Simulation summary

We ran PBEsol on a (11-20) slab of rhombohedral HgZnSeTe (R3m) (4.3 Å thick film) and found that its electron affinity χ is 3.77 eV.

We ran LDA on a (110) slab of tetragonal PtNiGeSi (P4mm) (9.4 Å thick film) and found that its vacuum work function is 4.87 eV.